DFT results

Within PBEsol, a lone N ad-atom on Ir(110) (remark: not checked against measurements) is found to have an E_ad, free-atom reference (negative for exothermic adsorption) of -6.272 eV.